Calculations on rhombohedral BiSnSbSe4 (space group R3m, No. 160) (-1% axial strain in the [0001] direction) with DFT (PBEsol) yield a density of states within about 0.2 eV of the Fermi level of 0.298 states/eV per atom, an energy relative to the unstrained cell of 0.236 meV/atom and a uniaxial stress, positive in tension of -0.298 GPa. With DFT (LDA), we obtain for cubic Ag3Hf (space group Pm-3m, No. 221) a density of states within about 0.2 eV of the Fermi level of 1.179 states/eV per atom, a mean Fermi velocity of 3.221 10⁵ m/s, a shear modulus (Hill average) of 22.26 GPa, a Young's modulus (Hill average) of 63.35 GPa, an elastic constant C11 of 148.5 GPa and an elastic constant C12 of 130.9 GPa. With vdW-DF-cx, we obtain for cubic PtIr (space group Pm-3m, No. 221) a density of states within about 0.2 eV of the Fermi level of 1.478 states/eV per atom. Calculations on rhombohedral CuAl (space group R-3m, No. 166) (in the PtCu lattice) with SCAN yield a density of states within about 0.2 eV of the Fermi level of 0.329 states/eV per atom and a mean Fermi velocity of 8.266 10⁵ m/s. With DFT (PBE), we obtain for A15 Ti3Ir (space group Pm-3n) (-2.4% uniaxial strain along [111], other dimensions held) a density of states within about 0.2 eV of the Fermi level of 1.305 states/eV per atom, an energy relative to the unstrained cell of 4.682 meV/atom and a uniaxial stress, positive in tension of -4.789 GPa. With DFT (PBEsol), we obtain for tetragonal Co3Pt3MoTi (space group P-4m2, No. 115) (in the TiMoRu3Co3 lattice) a density of states within about 0.2 eV of the Fermi level of 0.794 states/eV per atom, a spin polarisation near the Fermi level of -8.07 % and a largest spin moment on one atom of 0.562 μB. Calculations on δ′-niobium mononitride (biaxially strained by -1% in the (0001) plane) with DFT (PBE) yield a density of states within about 0.2 eV of the Fermi level of 0.188 states/eV per atom, a mean Fermi velocity of 4.656 10⁵ m/s, an energy relative to the unstrained cell of 4.998 meV/atom and a mean in-plane stress, positive in tension of -7.394 GPa. Calculations on Zr2N (space group P42/mnm) with optB88-vdW yield a density of states within about 0.2 eV of the Fermi level of 0.534 states/eV per atom. With DFT (PBE), we obtain for Sr2CoMoO6 (space group Fm-3m) (at 2 GPa) a density of states within about 0.2 eV of the Fermi level of 0.397 states/eV per atom, a spin polarisation near the Fermi level of -92.59 % and a largest spin moment on one atom of 2.681 μB. Calculations on tetragonal AlCuNiCo (space group P4mm, No. 99) with DFT (PBEsol) yield a density of states within about 0.2 eV of the Fermi level of 0.893 states/eV per atom, a mean Fermi velocity of 2.430 10⁵ m/s, a spin polarisation near the Fermi level of -53.95 % and a largest spin moment on one atom of 1.452 μB. With DFT (PBEsol), we obtain for delta-CuTi (+1.2% axial strain in the [100] direction) a density of states within about 0.2 eV of the Fermi level of 1.206 states/eV per atom, a mean Fermi velocity of 3.881 10⁵ m/s, an energy relative to the unstrained cell of -0.583 meV/atom and a uniaxial stress, positive in tension of -0.404 GPa. Calculations on rocksalt mercuric sulfide (pressure: 2 GPa) with DFT (r2SCAN) yield a density of states within about 0.2 eV of the Fermi level of 0.429 states/eV per atom and a mean Fermi velocity of 5.304 10⁵ m/s. With DFT (PBEsol), we obtain for orthorhombic Ti2SiGe (space group Pmmm, No. 47) (biaxially strained by -0.5% in the (001) plane) a density of states within about 0.2 eV of the Fermi level of 0.597 states/eV per atom, an energy relative to the unstrained cell of 0.531 meV/atom and a mean in-plane stress, positive in tension of -1.044 GPa. Calculations on orthorhombic Nb2TaBaO6 (space group Amm2, No. 38) with DFT (r2SCAN) yield a density of states within about 0.2 eV of the Fermi level of 0.271 states/eV per atom. Calculations on hexagonal Ba2Ag2PBi (space group P-6m2, No. 187) (biaxially strained by +0.75% in the (11-20) plane) with DFT (PBE) (remark: doubtful) yield a density of states within about 0.2 eV of the Fermi level of 0.084 states/eV per atom. With DFT (PBE), we obtain for C40 Sn2Hf (biaxially strained by -1.2% in the (0001) plane) a density of states within about 0.2 eV of the Fermi level of 0.408 states/eV per atom and a mean in-plane stress, positive in tension of -2.660 GPa. With PBE+D4, we obtain for rhombohedral AlGaNSb (space group R3m, No. 160) (pressure: 4 GPa) (remark: doubtful: the k-mesh, or the interpolation on it, may be too coarse) a density of states within about 0.2 eV of the Fermi level of 0.241 states/eV per atom and a mean Fermi velocity of 9.061 10⁵ m/s. Calculations on cubic SnCu2Ag (space group F-43m, No. 216) with optB88-vdW yield a density of states within about 0.2 eV of the Fermi level of 0.229 states/eV per atom and a mean Fermi velocity of 11.32 10⁵ m/s. Calculations on hexagonal ytterbium (space group P63/mmc, No. 194) with DFT (PBE) (remark: doubtful) yield a density of states within about 0.2 eV of the Fermi level of 2.782 states/eV per atom, a mean Fermi velocity of 1.035 10⁵ m/s and an energy relative to the bcc structure of 15.88 meV/atom. Calculations on Ta (space group Fm-3m) with DFT (LDA) yield a density of states within about 0.2 eV of the Fermi level of 1.192 states/eV per atom, a mean Fermi velocity of 5.886 10⁵ m/s and an energy relative to the bcc structure of 291.8 meV/atom. With DFT (PBEsol), we obtain for monoclinic AgIrPt2 (space group C2/m, No. 12) (in the Ru2IrAg lattice) a density of states within about 0.2 eV of the Fermi level of 1.277 states/eV per atom, a mean Fermi velocity of 2.938 10⁵ m/s, a Drude plasma energy (mean over directions) of 5.424 eV and a resistivity times mean free path, ρλ (mean over directions) of 6.626 10⁻¹⁶ Ω m². With PBE+D3(BJ), we obtain for Ag (space group Fm-3m) (remark: doubtful) a density of states within about 0.2 eV of the Fermi level of 0.264 states/eV per atom. Calculations on CuNiSn (space group I4/mmm) (on the lattice of CuAuSn) with DFT (PBE) yield a density of states within about 0.2 eV of the Fermi level of 0.727 states/eV per atom, a Drude plasma energy (mean over directions) of 5.261 eV, a Drude plasma energy (in the basal plane) of 5.281 eV, a Drude plasma energy (along c) of 5.219 eV, a resistivity times mean free path, ρλ (mean over directions) of 9.478 10⁻¹⁶ Ω m² and a resistivity times mean free path, ρλ (in the basal plane) of 9.450 10⁻¹⁶ Ω m². Calculations on hexagonal Co3Ti3Ge2Si (space group P-6, No. 174) with DFT (PBE) yield a density of states within about 0.2 eV of the Fermi level of 0.752 states/eV per atom.